DFT results

| Formula | Space group | Functional | V/N [A^3/atom] |
|---|---|---|---|
| Cd4S3Se | Cm | r²SCAN+rVV10 | 25.8 |
| K2CdSnO4 | I-4 | r2SCAN meta-GGA | 18.0 |